Calculated properties

We ran r2SCAN+rVV10 on polar orthorhombic (Pca21) Hf0.25Zr0.75O2 with Al on 6.25% of the cation sites and compensating vacancies on 1.56% of the O sites (stress-free, one quasi-random Zr23Hf7Al2O63 cell, uniform polarization reversal through the tetragonal structure) (remark: this method missed its lab check; real films switch at far lower fields) and found that its intrinsic E_c from the steepest slope of the path (forward) is 7.9 MV/cm and its intrinsic coercive field from the maximum slope of the switching path, backward is 3.7 MV/cm.
When a three-Hf-backed O dangling-bond trap near the amorphous HfO2/single-layer WS2 interface (1.8 Å into the amorphous HfO2 from interface 1, total charge 0, reaction: O-H + H′2 → O-H′ + HH′) is calculated with HSE06+D3(BJ) (remark: one path at one site in one model; an end point may not be fully relaxed; the path dips below its start; not checked against measurements), the reaction energy is 0.00 eV.
When the point defect Re_Hf in CdI2-type HfS2 is calculated with r2SCAN+rVV10 with HSE06 band edges (remark: a charge may not be stable), the ZPL for capture of a valence-band hole (initial charge state -1) is 1.50 eV, the lattice relaxation energy for hole capture by the -1 charge state is 0.32 eV, the mean energy of the phonons coupled to hole capture by a centre of charge -1 is 27 meV, the lower bound on the Huang–Rhys factor S for hole capture in charge state -1 is 11.8, the classical barrier for nonradiative hole capture in charge state -1 is 1.06 eV and the photoluminescence linewidth at 300 K for recombination of a valence-band hole with the defect in charge state -1 is 0.32 eV.
When Zn2SnO4 (P4122) with Ti/(Ti+Zn) = 3.12% (7.7×10²⁰ cm⁻³) (periodic array of neutral dopants, site beside 6 O, at the undoped r2SCAN lattice, no spin-orbit coupling) is calculated with TASK on r2SCAN geometries (remark: not checked against measurements), the magnetic moment per impurity atom is 1 μ_B, the atom-resolved magnetic moment M(Ti) is 0.92 μ_B and the magnetic moment on the neighbours of Ti is -0.10 μ_B.
When a Hf atom (bonded to 4 I, and to Co and 3 Si of the surface) of intact adsorbed HfI4 on clean Si-Co-Si trilayer-terminated CoSi2(111) (coverage 0.91 per nm²) is calculated with r2SCAN+rVV10 (remark: at best metastable, as a reacted form is lower), the d_min(Hf–I) is 2.70 Å, the longest Hf–I bond is 3.11 Å, the Hf–Co bond length to the surface is 2.54 Å, the minimum Hf–Si bond distance to the substrate is 2.97 Å, the d_max(Hf–Si_surf) is 3.10 Å and the perpendicular height above the outermost heavy atom of the adsorbate-free substrate is 2.1 Å.
We ran B3LYP-D4/C-PCM with no outer waters on aqueous [Zn(C2H8N2)3]²⁺ (octahedral, singlet, ligand bound by 6 amine N; ligand, in any protonation state: ethylenediamine) and found that its distance from the Zn center to the coordinated amine nitrogen is 2.212 Å.
When an O atom (bonded to 2 In and 1 Zn; 2.92 Å from the defect) at an O vacancy holding one H (charge -1; as H on metal; the missing O was bonded to 3 In and 1 Zn; nearest metals Zn at 1.8 Å, In at 1.9 Å, Zn at 2.0 Å, In at 2.8 Å and In at 3.7 Å) in amorphous In-Zn-O with In:Zn = 1:3 is calculated with r²SCAN (remark: such values missed their lab check; a learned potential made the glass; it may ionize in a larger cell; metals trap two of the electrons, and in HSE06 such forms are almost never as stable as charge +1; includes a lasting rearrangement of the glass), the ¹⁷O quadrupole coupling C_Q (eQV_zz/h) is 4.30 MHz and the η_Q is 0.31.
When O3 adsorbed on bare IrO2(110) (coverage 0.83 per nm², intact) is calculated with r2SCAN+rVV10 (remark: this method missed its lab check; the thin slab distorts), the E_slab+ads − E_slab − E_ads,free is -3.89 eV.
When the reaction Hf(py)* + pyridine(g) → Hf(py)2* (py = pyridine) at a top Hf atom (originally bonded to 6 F) on HfOF2 in the amorphous phase (1.39 nm² cell) is calculated with HSE06-D3(BJ)//r2SCAN+rVV10 (remark: not checked against measurements; a state may be metastable; one site of one small amorphous model), the reaction energy ΔE for taking up the ligand is -1.67 eV.
When a silicon dangling bond backed by two Si and one Ge near the interface of HfO2/SiO2 on Si0.75Ge0.25(001) biaxially strained to Si (0.4 Å into the Si0.75Ge0.25 from interface 1, the upper (001) face of Si0.75Ge0.25 against SiO2, total charge 0, reaction: Si• + H2 → Si-H + H) is calculated with LC-ωPBE (remark: one path at one site in one model; the same calculation in HSE06 missed its lab check), the energy of the separated products relative to the separated reactants is 0.93 eV.
When a surface Ru atom (bonded to O and 9 Ru, and to S of the adsorbate; 1.1 Å below the adsorbate-free surface's top heavy atom; one of 2 alike) beside intact adsorbed SF4 on O(2×2)/Ru(0001) surface with hcp-site O at 1/4 ML coverage (coverage 0.99 per nm²) is calculated with PBEsol ΔSCF on r2SCAN+rVV10 geometries (remark: its lab check passed, but had no case like this; at best metastable, as a reacted form is lower; a bond of the surface opens), the BE(Ru 3d5/2) relative to the Fermi edge with single-line experimental calibration is 279.98 eV and the ΔBE(Ru 3d5/2) vs. the substrate peak is -0.02 eV.
We ran r²SCAN on a-SiOₓ, x = 1.75, with a single Ir interstitial (charge 0, mean over cells' lowest sites) (remark: this method missed its lab check; the glass is a bond-switching model) and found that its distance from Ir to its nearest neighbor is 2.17 Å.
We ran HSE06 on r2SCAN geometries on an O atom (bonded to 2 Ga and 1 Zn; 3.68 Å from the defect) at an O vacancy (charge +2; the missing O was bonded to 2 Ga and 1 Zn; nearest metals Ga at 1.9 Å, Ga at 2.2 Å, Zn at 2.5 Å, Ga at 3.4 Å and Ga at 3.5 Å) in amorphous Ga-Zn-O with Ga:Zn = 2:1 (remark: such values missed their lab check; a learned potential made the glass) and found that its ¹⁷O quadrupole coupling C_Q (eQV_zz/h) is 4.85 MHz.
We ran r2SCAN on HSE06 geometries on O_N-Si_B in hexagonal BN (at the measured lattice, charge +1, spin 1/2, about Cs symmetry, nucleus: N with 2 B at 1.43 to 1.44 Å and 1 Si at 1.68 Å, 1.68 Å from the atom with the most spin, mean of 2 alike) and found that its ¹⁴N nuclear quadrupole coupling constant is -1.30 MHz and its spin density integrated over the atom's Voronoi cell is 0.064 electrons.
When the etch step (*O)3Si(OSi(CH3)3) + HF(g) + NH3(g) → (*O)3SiF + NH3(g) + Si(CH3)3(OH)(g) (HF replacing OSi(CH3)3, with NH3 as the proton's relay) on TMS-functionalized amorphous SiO2 with 2.1 O-TMS groups/nm² and 2.1 OH groups/nm² (at the Si that starts bonded to O at 1.59, O at 1.61, O at 1.65 and O at 1.65 Å, whose 1.59 Å bond breaks, 1.45 nm² cell) is calculated with HSE06-D3(BJ)//r2SCAN+rVV10 with a ωB97M-V cluster correction (remark: r2SCAN+rVV10 missed its lab check on barriers; one patch of a glass that a learned potential made; one site of one small amorphous model; the saddle covers only part of the step), the activation energy relative to an intermediate is 1.31 eV, the ΔE_TS vs. isolated reactants is -0.45 eV, the ΔE‡_rev (from an intermediate) is 0.81 eV and the overall E_a (max. rise from any state to a later one, incl. desorption) is 1.89 eV.
When a Zn atom (bonded to 4 O; 2.78 Å from the defect) at an O vacancy holding two H (charge +2; as one H on metal and a hydroxyl; the missing O was bonded to 3 In and 1 Zn; nearest metals In at 2.1 Å, In at 2.1 Å, Zn at 2.5 Å, In at 2.6 Å and Zn at 3.2 Å) in amorphous 2:1:3 indium-gallium-zinc oxide is calculated with r²SCAN (remark: such values missed their lab check; a learned potential made the glass), the ⁶⁷Zn quadrupole coupling C_Q (eQV_zz/h) is -20.8 MHz and the η_Q is 0.89.
We ran r2SCAN on HSE06 geometries on Mg on Ga's site next to P on N's site in wurtzite GaN in P63mc (charge 0, spin 1/2, about C3v symmetry, nucleus: N with 4 Ga at 1.95 to 1.96 Å, 3.26 Å from the atom with the most spin, mean of 3 alike) (remark: in a test radical the isotropic part was over 25% off the all-electron value) and found that its ¹⁴N isotropic hyperfine coupling constant is 5.96 MHz and its ¹⁴N anisotropic hyperfine constant b (A∥ = a + 2b) is 2.69 MHz.
We ran r²SCAN on an unsupported (10-11) film with a thickness of 2.95 nm, made of Re in P63/mmc, hexagonal (28 atomic layers, both faces Re-terminated and cut 0.35 Å above the next layer, 300 K, current along [1-210]) (remark: not checked against measurements) and found that its conductance per unit width in the ballistic limit (Fermi energy shifted by -0.2 eV) is 35.7 G₀/nm, its conductance per unit width in the ballistic limit (Fermi energy shifted by -0.1 eV) is 35.1 G₀/nm, its conductance per unit width in the ballistic limit (Fermi energy shifted by +0.1 eV) is 35.3 G₀/nm and its conductance per unit width in the ballistic limit (Fermi energy shifted by +0.2 eV) is 35.0 G₀/nm.
We ran HSE06 on a Si dangling bond (backed by two Si and one O) with added S near the interface of SiO2 on Si0.75Ge0.25(001) strained to Si (0.8 Å into the Si0.75Ge0.25 from interface 2) (remark: one site in one model; the passivant also bonds to other atoms) and found that its total spin magnetic moment (q = 0) is 1 μ_B, its d_min of the S atom (bond to Si, q = 0) is 2.143 Å, its IAO charge on the sulfur atom (q = 0) is -0.35 e and its largest local magnetic moment by Hirshfeld analysis, on Si, charge state 0 is 0.39 μ_B.
We ran r2SCAN ΔSCF on Mg_Ga-V_Ga in GaAs (charge -2, atom: As with 3 Ga at 2.41 to 2.43 Å, 2.3 Å from the defect) (remark: such values missed their lab check; one k-point can split like atoms by about 0.3 eV) and found that its binding-energy shift of the As 3d photoemission peak from its position in the defect-free material is -1.18 eV, its initial-state contribution to the As 3d core-level shift relative to the perfect crystal is -1.16 eV and its screening contribution to the As 3d binding-energy shift with respect to the pristine crystal is -0.02 eV.
When a Ga atom (with a share of the trapped electrons; neighbours O at 1.86, 1.90 and 1.92 Å; nearest metal Ga at 2.55 Å; 1.46 Å from the defect) at an O vacancy (charge 0; the missing O was bonded to 2 Ga and 1 Zn; nearest metals Ga at 1.5 Å, Ga at 1.5 Å, Zn at 2.1 Å, Zn at 3.0 Å and Zn at 3.4 Å) in amorphous Ga-Zn-O with Ga:Zn = 1:5 is calculated with HSE06 on r2SCAN geometries (remark: such values missed their lab check; a learned potential made the glass; the sign means little, as η is near 1), the ⁷¹Ga quadrupole coupling C_Q (eQV_zz/h) is -17.5 MHz and the η_Q is 0.96.
When the gas-phase dissociative ionization e⁻ + CoCp(chd) → Co(chd) + Cp⁺ + 2 e⁻ (chd: 1,3-cyclohexadiene) is calculated with r2SCAN-D4//ωB97X-D3(BJ) (remark: not checked against measurements; the double hybrid and the other functionals disagree; a ground state's spin is unsure), the thermochemical onset at 0 K is 12.72 eV.
When a neutral Mg atom on Ga's site in adsorbate-free GaSb(110) (1.58 nm² cell) is calculated with rev-vdW-DF2//r2SCAN+rVV10 (remark: r2SCAN+rVV10 missed its lab check), the total-energy difference E_surface layer − E_6th layer is -0.10 eV, the E(layer 2) − E(layer 6) is -0.19 eV, the energy change on moving the atom from the sixth layer to the third layer is 0.02 eV and the segregation energy to the 4th atomic layer from the 6th (negative = energetically favored) is -0.01 eV.
When the gas-phase conversion of Ru(OH)Cl3 to Ru(OH)2Cl2 via protonolysis by H2O with release of HCl is calculated with PW6B95-D3(BJ)//ωB97X-D3(BJ) (remark: the same calculation in ωB97M-V missed its lab check on transition metals' reaction enthalpies), the enthalpy change from reactants to products at 298 K is 18.5 kJ mol⁻¹.
We ran r2SCAN ΔSCF on r2SCAN+rVV10 geometries on a Ti atom (bonded to 4 O, and to N of the surface) of intact adsorbed Ti(OiPr)4 on distorted form of the adsorbate-free c-TaN(100) surface (coverage 0.65 per nm²) (remark: not checked against measurements; the thin slab distorts; the surface is metastable, as it has a lower form; the slab is probably too thin, so it may be 0.4 eV off; less sure for a transition metal in a compound) and found that its core-level Ti 2p3/2 binding-energy shift (relative to Ti bonded to 4 O in gaseous Ti(OiPr)4, after adding the adsorbate-free surface's work function) is -4.18 eV, its initial-state part of the Ti 2p3/2 shift (relative to Ti bonded to 4 O in gaseous Ti(OiPr)4, after adding the adsorbate-free surface's work function) is -0.47 eV and its final-state (screening) part of the Ti 2p3/2 shift (relative to Ti bonded to 4 O in gaseous Ti(OiPr)4, after adding the adsorbate-free surface's work function) is -3.71 eV.
We ran RPBE//rev-vdW-DF2 on bond scission in HCOOH* to give HCO* and OH* on Mo(110) with a pre-existing CO adlayer of density 10.7 nm⁻² (1.12 nm² cell) (remark: not checked against measurements) and found that its Δ_rE for separately adsorbed species is -0.24 eV.
We ran rev-vdW-DF2 with HSE06 band edges on the point defect Re_Mg in MgZnSe2 in P-4m2, tetragonal (an ordered alloy, with the pure elements as reservoirs) (remark: not checked against measurements) and found that its E_form (E_F at midgap) is 5.58 eV and its most stable charge state with the Fermi level at midgap is 1 e.
We ran optB88-vdW//rev-vdW-DF2 on the SiH2Cl adsorbate on the Si termination of NbSi2(10-12) with an existing CH3O adlayer (7.8 CH3O nm⁻²) (1.53 nm² cell) (remark: the same calculation in rev-vdW-DF2 missed its lab check on clean surfaces; the surface itself rearranges) and found that its formation energy w.r.t. SiH4(g) + HCl(g) + H2(g) is -0.76 eV and its weakening of adsorption relative to the clean surface (positive if weaker) is 0.84 eV.
When a single Cu atom adsorbed on Au(111) at a biaxial strain of −1.5% is calculated with transition-state theory on RPBE with r2SCAN+rVV10's prefactor (remark: not checked against measurements), the hopping rate per path in the easiest direction at 25 °C is 6.7e+10 s⁻¹.
We ran ωB97M-V//ωB97X-D3(BJ) on the gas-phase dissociation MoCl3(NMe2)⁺ → MoCl3 + NMe2⁺ (rearranged) (remark: not checked against measurements) and found that its dissociation energy (T = 0 K) is 0.88 eV.
We ran G0W0@ωB97X-D3(BJ)//ωB97X-D3(BJ) on gaseous GeH3(OiPr) (name: isopropoxygermane) (remark: not checked against measurements) and found that its ionization energy of occupied level 13, counted from the highest, degenerate levels grouped is 22.6 eV, its ionization energy of occupied level 14, counted from the highest, degenerate levels grouped is 24.5 eV and its ionization energy of occupied level 15, counted from the highest, degenerate levels grouped is 30.4 eV.
We ran PBEsol on Cd-doped wurtzite ZnS with Cd on 8.33% of cation sites (stress-free, one quasi-random Zn44Cd4S48 cell) (remark: not checked against measurements) and found that its cell parameter a is 3.810 Å and its cell parameter c is 6.249 Å.